We ran VASP (PBEsol with hybrid band edges) on ZnTe doped to 10^19.25 cm⁻³ with arsenic and grown at 1000 °C with the anion chemical potential a fraction 0.45 of the way from the anion-poor to the anion-rich limit (remark: in holes, at the solubility limit) and found that its log10 of the doping limit per cm³ is 19.31.

We ran HSE (33% exact exchange) defect energies in mass action on SnSe, doped with 10^18.65 cm⁻³ Na, grown at 300 °C with anion share 1 (remark: in holes, at the solubility limit) and found that its log10 of the doping limit per cm³ is 18.76.

When zinc-doped GaAs with a dopant concentration of 10^16.4 cm⁻³, annealed at 400 °C after growth at 675 °C, an anion share of 0.38 and a hydrogen partial pressure of 10^−1 bar is calculated with our DFT code (r2SCAN) (remark: in holes, at the solubility limit), the log10 of the doping limit per cm³ is 20.35.

When SnS doped to 10^17.7 cm⁻³ with thallium and grown at 360 °C with the anion chemical potential a fraction 1 of the way from the anion-poor to the anion-rich limit is calculated with VASP (PBEsol with hybrid band edges) (remark: in holes, at the solubility limit), the log10 of the doping limit per cm³ is 20.12.